DFT results

According to HSE06 on r2SCAN+rVV10 geometries, a bilayer of WSiGeN4 (N-Si-N-W-N-Ge-N from the bottom) on MoSi2N4 in AbBcBbA CaAbAaC stacking (stacking order: bottom → top, anions: uppercase, in-plane lattices: strained to match) (remark: not checked against measurements) has a theoretical VBM–CBM gap of 1.67 eV.
At the HSE06 on r2SCAN+rVV10 geometries level, cation-codoped polar orthorhombic Hf0.5Zr0.5O2 containing Ge (3.12% of cation sites) and Ti (3.12% of cation sites) (fully relaxed, single Hf15Zr15GeTiO64 SQS) (remark: not checked against measurements) shows a theoretical VBM–CBM gap (counting any defect levels) of 4.67 eV.
At the HSE06 on r2SCAN+rVV10 geometries level, Ca-doped tetragonal (P42/nmc) Hf0.75Zr0.25O2 with Ca on 6.25% of cation sites and compensating vacancies on 3.12% of O sites (fully relaxed, single Hf23Zr7Ca2O62 SQS) (remark: not checked against measurements; the tetragonal cell is distorted, and is tetragonal only on average) shows a theoretical VBM–CBM gap (counting any defect levels) of 5.67 eV.
At the HSE06 on r2SCAN+rVV10 geometries level, monoclinic P21/c HfO2 co-doped with Sc (6.25%) and Mo (3.12%) on the cation sublattice (fully relaxed, single Hf29Sc2MoO64 SQS) (remark: not checked against measurements) shows a theoretical VBM–CBM gap (counting any defect levels) of 2.99 eV.
According to LDA, rs-AlN with 8.33 cation% Sr and 8.33 cation% Ti (fully relaxed, single Al40Sr4Ti4N48 SQS) (remark: the same calculation in HSE06 missed its lab check) has a theoretical VBM–CBM gap (counting any defect levels) of 1.41 eV.
At the HSE06 on r2SCAN+rVV10 geometries level, layered hexagonal AlN (layers constrained to be planar) co-doped with 4.17% Zn on the cation sublattice and 4.17% O on the anion sublattice (fully relaxed, single Al46Zn2N46O2 SQS) (remark: this method missed its lab check) shows a theoretical VBM–CBM gap (counting any defect levels) of 4.56 eV.
At the DD-PBE0 on r2SCAN+rVV10 geometries level, anatase TiO2 with 2 Zn for Ti and 4 Sb for Ti in 12 formula units (lowest arrangement found, stress-free, space group Cc) (remark: not checked against measurements) shows a theoretical VBM–CBM gap of 4.76 eV.
At the HSE06 on r2SCAN+rVV10 geometries level, anion-doped polar o-ZrO2 with 3.12% of the anion sites occupied by N and 1.56% of the O sites vacant as charge compensation ((001) film, biaxial strain of -2%, Zr32O61N2 cell, uniform switching where the spacer layers take over the polar role and vice versa) shows a theoretical VBM–CBM gap (at the transition state) of 4.32 eV.
At the LDA level, Ca-doped layered hexagonal ZnO (8.33% of cation sites, layers held flat) (pinned to the wurtzite polymorph's (0001) surface mesh, biaxial in-plane strain of +3%, cation disorder from a single Zn44Ca4O48 SQS) (remark: the same calculation in HSE06 missed its lab check) shows a theoretical VBM–CBM gap (counting any defect levels) of 1.36 eV.
At the r2SCAN+rVV10 level, antipolar orthorhombic (Pbca) Hf0.5Zr0.5O2 with La on 6.25% of the cation sites and H on 3.12% of the anion sites (stress-free, one quasi-random Hf15Zr15La2O62H2 cell) (remark: not checked against measurements) shows a theoretical VBM–CBM gap (counting any defect levels) of 4.33 eV.
At the HSE06 on r2SCAN+rVV10 geometries level, (Zn, Ge)-codoped w-AlN with Zn on 8.33% and Ge on 8.33% of cation sites (stress-free, single Al40Zn4Ge4N48 special quasirandom structure, collective polarization reversal through the hexagonal-BN-like intermediate) shows a theoretical VBM–CBM gap (at the transition state) of 3.68 eV.
At the r2SCAN level, Mg-Si co-doped h-BN-like AlN (8.33% Mg, 8.33% Si of cation sites), constrained to be planar (pinned to the wurtzite polymorph's (0001) surface mesh, biaxial in-plane strain of +3%, cation disorder from a single Al40Mg4Si4N48 SQS) (remark: the same calculation in HSE06 missed its lab check) shows a theoretical VBM–CBM gap (counting any defect levels) of 3.76 eV.
According to LDA, a bilayer of boron phosphide on MoSSe (Se-Mo-S from the bottom) in AbA Cb stacking (stacking order: bottom → top, anions: uppercase, in-plane lattices: strained to match) (remark: not checked against measurements) has a theoretical VBM–CBM gap of 0.86 eV.
According to LDA, Ba-doped polar orthorhombic Hf0.5Zr0.5O2 (Pca2₁) with Ba on 6.25% of cation sites and charge-compensating vacancies on 3.12% of O sites (lattice-matched to the polar phase's (001) plane under -2% biaxial strain, own minimum-energy orientation, cation disorder from a single Hf15Zr15Ba2O62 SQS) (remark: not checked against measurements) has a theoretical VBM–CBM gap (counting any defect levels) of 3.75 eV.
According to rev-vdW-DF2, a 0°-aligned MgBr2 bilayer with AbC-BcA stacking order (site order: bottom to top, uppercase = anion) (remark: not checked against measurements) has a theoretical VBM–CBM gap of 4.54 eV.
According to HSE06 on r2SCAN+rVV10 geometries, oxygen-deficient Hf0.75Zr0.25O2 in the antipolar Pbca phase, with 6.25% of oxygen sites empty and no charge compensation (fully relaxed, single Hf24Zr8O60 SQS) (remark: not checked against measurements) has a theoretical VBM–CBM gap (counting any defect levels) of 1.67 eV.
At the HSE06 on r2SCAN+rVV10 geometries level, Y-doped polar orthorhombic HfO2 (Pca2₁) with Y on 6.25% of cation sites and charge-compensating vacancies on 1.56% of O sites ((001) film with εxx = εyy = +2% in the film plane, one Hf30Y2O63 SQS supercell, homogeneous reversal, former spacer layers carrying the polarization afterwards and former polar layers acting as spacers) shows a theoretical VBM–CBM gap (at the transition state) of 5.02 eV.
According to DD-PBE0 on r2SCAN+rVV10 geometries, an anatase-type TiO2–GeO2 superlattice with (100) stacking (3 and 1 cation planes in turn, stress-free, space group Pmma) (remark: not checked against measurements) has a theoretical VBM–CBM gap of 3.69 eV.
According to HSE06 on r2SCAN+rVV10 geometries, Ti4Ba5O13 (Fmm2, orthorhombic) has a theoretical VBM–CBM gap of 3.71 eV.
According to HSE06 on r2SCAN+rVV10 geometries, halite-type AlN with antimony replacing 4.17% of the host cations (fully relaxed, single Al46Sb2N48 SQS) (remark: this method missed its lab check) has a theoretical VBM–CBM gap (counting any defect levels) of 2.96 eV.
According to HSE06 on r2SCAN+rVV10 geometries, (Zn, Si)-codoped w-GaN with Zn on 16.7% and Si on 16.7% of cation sites (film orientation (0001), -2% biaxial strain, Ga32Zn8Si8N48 simulation cell, one quasi-random structure) (remark: this method missed its lab check) has a theoretical VBM–CBM gap (counting any defect levels) of 2.72 eV.
At the HSE06 on r2SCAN+rVV10 geometries level, (Li, V)-codoped w-AlN with Li on 12.5% and V on 12.5% of cation sites (stress-free, single Al36Li6V6N48 special quasirandom structure, collective polarization reversal through the hexagonal-BN-like intermediate) (remark: a structure wasn't relaxed in its final electronic state; a structure has almost no gap, so the k-mesh may be too coarse; an electronic state is unsure) shows a theoretical VBM–CBM gap (at the transition state) of 0.66 eV.
At the HSE06 on r2SCAN+rVV10 geometries level, defective anatase TiO2 (16 f.u. cell, 4 Ti → P, 1 Ti vacancy) (most favorable arrangement found, P1 symmetry, no external stress) (remark: not checked against measurements) shows a theoretical VBM–CBM gap of 4.10 eV.
According to HSE06 on r2SCAN+rVV10 geometries, the perovskite modification of LaLuO3 (P-1 film in (110) orientation, strained 0% along both in-plane directions) (remark: not checked against measurements; 4f levels left out) has a theoretical VBM–CBM gap of 6.55 eV.